Computed values

r2SCAN+rVV10 predicts that tungsten(110) [Im-3m] on a tin monoxide (001) [P4/nmm] substrate (remark: this method failed a lab check: work of separation) has an interface separation energy of 1.62 J/m2.